Compound, Space group, Functional, Average volume per atom [Å³ per atom]
Sn₂GeRuS₄, "Cc, No. 9", r²SCAN, 22
ReLaCs₂N₄, "P2₁, No. 4", r²SCAN, 23
ZnCuLi₄Si₂, "P4̄m2, No. 115", GGA-PBEsol, 13
La2AcTaNb2O12, Cmc21, r²SCAN, 14
platinous bromide (PtBr₂), "Pnnm, No. 58", r²SCAN, 32
TaSrN₂, "R3̄m, No. 166", r²SCAN, 13
Cu₂Li, "Fd3̄m, No. 227", r²SCAN, 13
TaTiN₂, "P6₃/mmc, No. 194", r²SCAN, 10